With PET-MAD-S 1.6+D3(BJ) (machine-learned potential), we obtain for MgAg2SnTe4 [Aem2] a formation energy per atom of -0.4 eV atom⁻¹.

With DFT (LDA), we obtain for AgGa2S3I [Cm, no. 8] (remark: doubtful: it includes the strain energy of another functional's geometry) a formation energy per atom of -0.6 eV atom⁻¹.

With vdW-DF2, we obtain for FeS [P63/mmc, no. 194] a formation energy per atom of -0.3 eV atom⁻¹. Measurements on FeS (pyrrhotite-α) find a formation enthalpy of -100 kJ/mol (298 K).

Calculations on SrAu2Ga2 [Fddd] with DFT-PBEsol yield a formation energy per atom of -0.5 eV atom⁻¹.

With PET-OMAD-S (machine-learned potential), we obtain for Pd4CuAu [C2/m, no. 12] a formation energy per atom of -0.1 eV atom⁻¹.

Calculations on TlCdCrBr6 [P312] with DFT-PBEsol yield a formation energy per atom of -0.9 eV atom⁻¹.

With AM05, we obtain for RbAg3S2 [C2/m, no. 12] a formation energy per atom of -0.4 eV atom⁻¹.

Calculations on BaTiO3 [I4/m, no. 87] with DFT (r2SCAN) yield a formation energy per atom of -3.3 eV atom⁻¹. When BaTiO3 (P4mm) is measured, the formation enthalpy is -1659.8 kJ/mol (298 K).

With DFT (r2SCAN), we obtain for SrCa2In2As4 [P-1] (P-1 order) (remark: doubtful: it includes the strain energy of another functional's geometry) a formation energy per atom of -1.0 eV atom⁻¹.

With DFT (r2SCAN), we obtain for ordered Ge0.8125Si0.1875 [R3m, no. 160] a formation energy per atom of 0.0 eV atom⁻¹.

With PET-OMat-S (machine-learned potential), we obtain for ReWCr10 [P-1, no. 2] a formation energy per atom of 0.0 eV atom⁻¹.

Calculations on Ti2AuAg [Pmma, no. 51] with DFT (r2SCAN) yield a formation energy per atom of -0.3 eV atom⁻¹.